{"formula": "otherwise H-covered Si(001)-2×1", "case": "reaction SiH2I2(g) → SiH2I* + I* (dissociative adsorption) at neighbouring atoms of two dimers in one row (bare Si and bare Si), 2.36 nm² cell", "xc": "r2SCAN+rVV10", "d(Si–Si) at the TS (bond formed) [Å]": 3.37, "d(I–Si) at the TS (bond formed) [Å]": 2.73, "TS bond length of the Si–I bond that is cleaved [Å]": 2.56, "lower-bound estimate of the transition structure's imaginary frequency [cm^-1]": 76}